Computed values

single Cu adatom at a close-packed step on Cu(100) with In in every other edge site
functional: RPBE
remark: the same calculation in r2SCAN+rVV10 missed its lab check on barriers; the adatom is metastable, as it's lower once it enters or rearranges the surface; it may sink or react before it hops; the added element's arrangement is assumed
hopping barrier on the upper terrace: 0.510 eV
hopping barrier along the step's foot: 0.379 eV
barrier for descending the step by a hop, from its upper edge: 0.548 eV
Ehrlich-Schwoebel barrier by a hop (descent saddle less terrace saddle): 0.094 eV
barrier for descending the step by exchange, from its upper edge: 0.171 eV
Ehrlich-Schwoebel barrier by exchange (descent saddle less terrace saddle): -0.284 eV

Rh monomer at an A step (square microfacet) on Ir(111)
functional: RPBE
remark: the same calculation in r2SCAN+rVV10 missed its lab check on barriers
hopping barrier on the upper terrace: 0.208 eV
hopping barrier along the step's foot: 0.899 eV
barrier for descending the step by a hop, from its upper edge: 0.512 eV
Ehrlich-Schwoebel barrier by a hop (descent saddle less terrace saddle): 0.002 eV
barrier for descending the step by exchange, from its upper edge: 0.790 eV
Ehrlich-Schwoebel barrier by exchange (descent saddle less terrace saddle): 0.280 eV